Calculated properties

Cu2SrBaSe2F2 [P4mm]; DFT-r2SCAN; zz component of the Ba electric-field-gradient tensor in its principal axis system -2.87 ×10²¹ V/m²; Ba quadrupolar asymmetry parameter η_Q 0.00; absolute value of eQV_zz/h at the barium nucleus 16.4 MHz; highest nuclear quadrupole resonance frequency of barium 8.20 MHz; zz component of the Sr electric-field-gradient tensor in its principal axis system 2.00 ×10²¹ V/m²; Sr quadrupolar asymmetry parameter η_Q 0.00
PaCs2OI5 [I4mm]; r²SCAN+rVV10; zz component of the O electric-field-gradient tensor in its principal axis system -2.50 ×10²¹ V/m²; O quadrupolar asymmetry parameter η_Q 0.00; absolute value of eQV_zz/h at the oxygen nucleus 1.55 MHz; highest nuclear quadrupole resonance frequency of oxygen 0.464 MHz
Zn2Ni3Ge [P-3m1]; DFT-r2SCAN; zz component of the Zn electric-field-gradient tensor in its principal axis system -0.12 ×10²¹ V/m²; Zn quadrupolar asymmetry parameter η_Q 0.00; absolute value of eQV_zz/h at the zinc nucleus 0.351 MHz; highest nuclear quadrupole resonance frequency of zinc 0.105 MHz; zz component of the Ge electric-field-gradient tensor in its principal axis system 2.06 ×10²¹ V/m²; Ge quadrupolar asymmetry parameter η_Q 0.00
In3MgY4 [I4/mmm]; DFT-r2SCAN; zz component of the Y electric-field-gradient tensor in its principal axis system 0.12 ×10²¹ V/m²; Y quadrupolar asymmetry parameter η_Q 0.37; zz component of the Mg electric-field-gradient tensor in its principal axis system 0.31 ×10²¹ V/m²; Mg quadrupolar asymmetry parameter η_Q 0.00; absolute value of eQV_zz/h at the magnesium nucleus 1.50 MHz; highest nuclear quadrupole resonance frequency of magnesium 0.449 MHz
TaS2Br [Cmcm]; r²SCAN+rVV10; zz component of the Ta electric-field-gradient tensor in its principal axis system -21.5 ×10²¹ V/m²; Ta quadrupolar asymmetry parameter η_Q 0.91; absolute value of eQV_zz/h at the tantalum nucleus 1649 MHz; highest nuclear quadrupole resonance frequency of tantalum 322 MHz; zz component of the S electric-field-gradient tensor in its principal axis system -3.14 ×10²¹ V/m²; S quadrupolar asymmetry parameter η_Q 0.66
V2Cr2InTe8 [Imm2]; r²SCAN+rVV10; zz component of the In electric-field-gradient tensor in its principal axis system -0.91 ×10²¹ V/m²; In quadrupolar asymmetry parameter η_Q 0.05; absolute value of eQV_zz/h at the indium nucleus 16.9 MHz; highest nuclear quadrupole resonance frequency of indium 2.82 MHz; zz component of the Cr electric-field-gradient tensor in its principal axis system 1.19 ×10²¹ V/m²; Cr quadrupolar asymmetry parameter η_Q 0.40
Mn2U [Fd-3m]; DFT-r2SCAN; zz component of the U electric-field-gradient tensor in its principal axis system 0.00 ×10²¹ V/m²; zz component of the Mn electric-field-gradient tensor in its principal axis system -5.03 ×10²¹ V/m²; Mn quadrupolar asymmetry parameter η_Q 0.00; absolute value of eQV_zz/h at the manganese nucleus 40.1 MHz; highest nuclear quadrupole resonance frequency of manganese 12.0 MHz
La4SiAsTe2 [P2/m]; r²SCAN+rVV10; zz component of the Si electric-field-gradient tensor in its principal axis system 0.41 ×10²¹ V/m²; Si quadrupolar asymmetry parameter η_Q 0.07; zz component of the As electric-field-gradient tensor in its principal axis system 1.24 ×10²¹ V/m²; As quadrupolar asymmetry parameter η_Q 0.68; absolute value of eQV_zz/h at the arsenic nucleus 9.32 MHz; highest nuclear quadrupole resonance frequency of arsenic 5.01 MHz
MnWB [Pnma]; DFT-r2SCAN; zz component of the B electric-field-gradient tensor in its principal axis system 0.29 ×10²¹ V/m²; B quadrupolar asymmetry parameter η_Q 0.10; absolute value of eQV_zz/h at the boron nucleus 0.281 MHz; highest nuclear quadrupole resonance frequency of boron 0.141 MHz
Al2Pd2Ca [I4/mmm]; DFT-r2SCAN; zz component of the Ca electric-field-gradient tensor in its principal axis system 2.19 ×10²¹ V/m²; Ca quadrupolar asymmetry parameter η_Q 0.00; absolute value of eQV_zz/h at the calcium nucleus 2.16 MHz; highest nuclear quadrupole resonance frequency of calcium 0.463 MHz; zz component of the Pd electric-field-gradient tensor in its principal axis system -3.54 ×10²¹ V/m²; Pd quadrupolar asymmetry parameter η_Q 0.00
GaLaCa [P63/mmc]; DFT-r2SCAN; zz component of the Ca electric-field-gradient tensor in its principal axis system -0.12 ×10²¹ V/m²; Ca quadrupolar asymmetry parameter η_Q 0.00; absolute value of eQV_zz/h at the calcium nucleus 0.115 MHz; highest nuclear quadrupole resonance frequency of calcium 0.025 MHz; zz component of the La electric-field-gradient tensor in its principal axis system -5.55 ×10²¹ V/m²; La quadrupolar asymmetry parameter η_Q 0.00
C14H11Cl2N [P21]; r²SCAN+rVV10; zz component of the N electric-field-gradient tensor in its principal axis system -9.51 ×10²¹ V/m²; N quadrupolar asymmetry parameter η_Q 0.24; absolute value of eQV_zz/h at the nitrogen nucleus 4.70 MHz; highest nuclear quadrupole resonance frequency of nitrogen 3.81 MHz
ZnPdY2 [P21/m]; DFT-r2SCAN; zz component of the Pd electric-field-gradient tensor in its principal axis system 7.84 ×10²¹ V/m²; Pd quadrupolar asymmetry parameter η_Q 0.71; absolute value of eQV_zz/h at the palladium nucleus 125 MHz; highest nuclear quadrupole resonance frequency of palladium 34.7 MHz; zz component of the Zn electric-field-gradient tensor in its principal axis system 5.24 ×10²¹ V/m²; Zn quadrupolar asymmetry parameter η_Q 0.10
garnet-type Fe2Ca3Ge3O12; r²SCAN+U; zz component of the Ge electric-field-gradient tensor in its principal axis system -4.01 ×10²¹ V/m²; Ge quadrupolar asymmetry parameter η_Q 0.00; absolute value of eQV_zz/h at the germanium nucleus 19.0 MHz; highest nuclear quadrupole resonance frequency of germanium 3.16 MHz; zz component of the O electric-field-gradient tensor in its principal axis system 9.68 ×10²¹ V/m²; O quadrupolar asymmetry parameter η_Q 0.33
Hf4CP2N [P-3m1]; DFT-r2SCAN; zz component of the C electric-field-gradient tensor in its principal axis system 0.34 ×10²¹ V/m²; C quadrupolar asymmetry parameter η_Q 0.00; zz component of the P electric-field-gradient tensor in its principal axis system 0.19 ×10²¹ V/m²; P quadrupolar asymmetry parameter η_Q 0.00; zz component of the N electric-field-gradient tensor in its principal axis system -0.33 ×10²¹ V/m²; N quadrupolar asymmetry parameter η_Q 0.00
Zn3MoHf4 [P4/mmm]; DFT-r2SCAN; zz component of the Mo electric-field-gradient tensor in its principal axis system 11.1 ×10²¹ V/m²; Mo quadrupolar asymmetry parameter η_Q 0.00; absolute value of eQV_zz/h at the molybdenum nucleus 5.89 MHz; highest nuclear quadrupole resonance frequency of molybdenum 1.77 MHz